Calculated properties

HfVO₄ (space group No. 31), Sb dopant on a vanadium site, 1 in 4 / PBE+U / net μ_spin per cell: 4 μB / maximum site-projected spin moment: 1.530 μB
Si₄N₄SO (space group No. 8), neutral Si vacancy (4-fold site), 30-atom cell / PBEsol+D3(BJ) (remark: doubtful) / net μ_spin per cell: 4 μB
ordered Mg₀.₅Hg₀.₅Se₀.₅Te₀.₅ (space group No. 160), neutral Mg-on-Te antisite defect, 28-atom cell / PBEsol (remark: doubtful) / net μ_spin per cell: 0.050 μB
ordered In₀.₆Ga₀.₄P₀.₂As₀.₈ (space group No. 8), neutral In vacancy (next to 3 As and 1 P), 30-atom cell / SCAN (remark: doubtful) / net μ_spin per cell: 1 μB
TiSiO4 (space group P321), N substituting for O (next to 1 Si and 1 Ti), 12.5% N / PBE+U / net μ_spin per cell: 1 μB / maximum site-projected spin moment: 0.375 μB
Mg₂Zn₄S₅Se (space group No. 156), As dopant on a S site (site 5 of 5), 1 in 15 / rSCAN / net μ_spin per cell: 1 μB / maximum site-projected spin moment: 0.320 μB
ordered In₀.₁₂₅Ga₀.₁₂₅Al₀.₇₅N (space group No. 6), neutral N vacancy (site 1 of 8), 32-atom cell / PBEsol (remark: doubtful) / net μ_spin per cell: 0.155 μB / maximum site-projected spin moment: 0.010 μB
HfSiN2O (space group P21), In substituting for Si, 1 in 6 / r²SCAN / net μ_spin per cell: 1 μB / maximum site-projected spin moment: 0.495 μB
CoRh2O4 (space group I41/amd), Sb substituting for Co, 1 in 4 / PBEsol+U (remark: doubtful: the moment doesn't fit the electron count, so bands are partly filled on this k-mesh) / net μ_spin per cell: 2.9 μB / maximum site-projected spin moment: 2.595 μB
YSc₄N₅ (space group No. 166), C dopant on a N site (site 2 of 3), 1 in 15 / PBEsol (remark: doubtful) / net μ_spin per cell: 0.125 μB / maximum site-projected spin moment: 0.027 μB
InGa5As6 (space group Cm), Fe substituting for Ga (site 4 of 5), 10% Fe / PBE (remark: doubtful: the moment doesn't fit the electron count, so bands are partly filled on this k-mesh) / net μ_spin per cell: 3.681 μB / maximum site-projected spin moment: 2.981 μB
BiAsO4 (space group P21/c), neutral H interstitial, 24-atom cell / r²SCAN / net μ_spin per cell: 1 μB / maximum site-projected spin moment: 0.235 μB
YTaO4 (space group P21), neutral Y interstitial, 24-atom cell / r²SCAN / net μ_spin per cell: 1 μB / maximum site-projected spin moment: 0.204 μB
ordered Hf₀.₇₅Zr₀.₂₅Se₁.₅Te₀.₅ (space group No. 6), neutral Se vacancy (site 5 of 6), 24-atom cell / PBE (remark: doubtful: the moment doesn't fit the electron count, so bands are partly filled on this k-mesh) / net μ_spin per cell: 1.109 μB / maximum site-projected spin moment: 0.366 μB
HgS (space group No. 186), As dopant on a S site (site 1 of 3), 1 in 18 / PBE (remark: doubtful: the moment doesn't fit the electron count, so bands are partly filled on this k-mesh) / net μ_spin per cell: 0.540 μB / maximum site-projected spin moment: 0.068 μB
Sc3Al2GaN6 (space group R3), neutral Sc vacancy, 24-atom cell / AM05 / net μ_spin per cell: 3.002 μB / maximum site-projected spin moment: 0.490 μB
alpha-cristobalite SiO2 (space group P41212), neutral Cu interstitial, 24-atom cell / PBE+D4 / net μ_spin per cell: 0.941 μB / maximum site-projected spin moment: 0.859 μB
ordered AlAs₀.₅P₀.₅ (space group No. 156), neutral Al-on-P antisite defect (site 1 of 2), 32-atom cell / PBEsol (remark: doubtful: the moment doesn't fit the electron count, so bands are partly filled on this k-mesh) / net μ_spin per cell: 0.624 μB / maximum site-projected spin moment: 0.262 μB
LiAg₃I₄ (space group No. 215), Cd dopant on a Li site, 1 in 4 / PBE (remark: doubtful: the moment doesn't fit the electron count, so bands are partly filled on this k-mesh) / net μ_spin per cell: 0.750 μB / maximum site-projected spin moment: 0.475 μB
cubic antiperovskite Na₃OCl, S dopant on a Cl site, 1 in 8 / PBEsol / net μ_spin per cell: 0.999 μB / maximum site-projected spin moment: 0.129 μB
CsGaS₂-mC16, neutral Ga vacancy, 32-atom cell / HSE06@PBE (remark: doubtful) / net μ_spin per cell: 0.999 μB
Sn3Ge2SiN8 (space group Pm), V substituting for Sn (site 1 of 3), 11.1% V / r²SCAN / net μ_spin per cell: 0.999 μB / maximum site-projected spin moment: 0.944 μB
HfSnSi₂O₈ (space group No. 119), B dopant on a Si site (site 1 of 2), 25% B / LDA / net μ_spin per cell: 1 μB / maximum site-projected spin moment: 0.222 μB
MgTiO3 (space group C2/m), neutral Ti vacancy, 30-atom cell / r²SCAN (remark: doubtful) / net μ_spin per cell: 4 μB / maximum site-projected spin moment: 1.041 μB